Computed values

Si3N4/GaN structure with polar interfaces, model's 60 N atoms bonded to four Ga in the GaN in a stack
functional: PBEsol on HSE06 geometries
remark: atoms' shifts narrowly missed their lab check; one small model of the interface
average N 1s binding-energy shift in the initial-state approximation, referenced to the mean of the nitrogen atoms inside the GaN: 0.00 eV
lowest value of the initial-state N 1s core-level shift (CLS) with the mean line inside the GaN set to zero: -0.25 eV
top of the range of initial-state N 1s core-level shifts referenced to the average line inside the GaN: 0.34 eV